Calculations on orthorhombic CaLaGaO4 in Cmc2_1, #36 with r²SCAN yield an E_form of -3.00 eV atom⁻¹.
With r²SCAN, we obtain for rhombohedral NiPdTe2 in R3m, #160 an E_form of -0.21 eV atom⁻¹.
Calculations on orthorhombic MgCuAl in Imma, #74 with r²SCAN yield an E_form of -0.20 eV atom⁻¹.
Calculations on cubic RbIrPbH6 in F-43m, #216 with PBEsol yield an E_form of -0.15 eV atom⁻¹.
Calculations on rhombohedral LiSbF6 in R-3, #148 with r2SCAN+rVV10 yield an E_form of -2.78 eV atom⁻¹.
Calculations on rhombohedral PtAlO2 in R-3m, #166 with HSE06 yield an E_form of -2.10 eV atom⁻¹.
Calculations on triclinic In3Sn4P3S4 in P1, #1 with r2SCAN+rVV10 yield an E_form of -0.42 eV atom⁻¹.
With r²SCAN, we obtain for monoclinic NiRuP4 in P2_1, #4 an E_form of -0.49 eV atom⁻¹.
Calculations on orthorhombic Hg2AlPSe2 in Cmc2_1, #36 with HSE06 yield an E_form of -0.48 eV atom⁻¹.
With r2SCAN+rVV10, we obtain for cubic AgScS2 in Fd-3m, #227 an E_form of -1.41 eV atom⁻¹.
With LDA, we obtain for LaBeGa in P-6m2 an E_form of -0.28 eV atom⁻¹.
With r2SCAN+D4, we obtain for monoclinic HfNI in P2_1/m, #11 an E_form of -1.52 eV atom⁻¹.